DFT results

crystal, space group, case, theory, remark, result
Rb2FeRuO6, R3m, -, DFT (PBEsol), -, density of states within about 0.4 eV of the Fermi level 0.295 states/eV per atom; spin polarisation near the Fermi level -13.75 %; shear modulus (Hill average) 36.09 GPa; Young's modulus (Hill average) 91.61 GPa; highest zone-centre vibration of the computed cell 693.0 cm⁻¹; largest spin moment on one atom 1.121 μB
BaMg₃, P6₃/mmc, -, DFT (LDA), doubtful: it includes the strain energy of another functional's geometry, energy of formation 0.02 eV per atom
CsBrF6, R-3m, +1.5% biaxial strain in the (11-20) plane, DFT (LDA), -, lowest optical phonon at the zone centre (negative if imaginary) 48.07 cm⁻¹
Li₅NBr₂, Immm, strained +1.12% in shear between [010] and [100], DFT (r2SCAN), -, energy relative to the unstrained cell 0.165 meV/atom; shear stress 0.275 GPa
ottemannite ditin trisulfide, -, -, DFT (r2SCAN), -, calculated smallest direct gap 0.919 eV
SrGeF6, R-3, -, PET-MAD-S 1.6 (machine-learned potential), without LO-TO splitting, top optical phonon 628 cm⁻¹
Sr2H4SeS3, Cm, -, CAM-B3LYP, doubtful: it includes the strain energy of another functional's geometry, energy of mixing from SrH2S2 and SrH2Se2 in the P-3m1 structure 1.269 meV/atom
AgZn₂InO₄, I4̄2m, -3% axial strain in the [110] direction, DFT (r2SCAN), -, "energy relative to the unstrained cell 2.991 meV/atom; uniaxial stress, positive in tension -2.321 GPa"
BaNiGa2, R-3m, -, hybrid DFT (HSE06), -, calculated band gap 0.00 eV
ScTiP₂, R3̄m, -, hybrid DFT (HSE06), -, density of states within about 0.2 eV of the Fermi level 0.421 states/eV per atom; mean Fermi velocity 5.417 10⁵ m/s
Li₂InBS₄, I4̄, -, DFT (r2SCAN), without LO-TO splitting, top optical phonon 614 cm⁻¹
RhAl₅, P4/mmm, -, DFT (PBEsol), -, resistivity at 300 K 8.1 μΩ cm
Sc₂InAlN₄, Cmmm, -, WC, doubtful: it includes the strain energy of another functional's geometry, energy of formation -1.45 eV per atom
Ni₂AuCd, P4/mmm, +0.5% axial strain in the [100] direction, r²SCAN+SOC, -, volume 14.2 Å³ per atom
Hg4SeS3, P-43m, -, AM05, doubtful: it includes the strain energy of another functional's geometry, energy of mixing from HgSe and HgS in the F-43m structure 4.030 meV/atom
Hf5AlC2, P-6m2, -, DFT (PBEsol), -, elastic constant C33 265.2 GPa; elastic constant C44 90.04 GPa; Poisson's ratio (Hill average) 0.226; longitudinal speed of sound in a polycrystal 4.807 km/s; transverse speed of sound in a polycrystal 2.859 km/s; elastic Debye temperature 367.9 K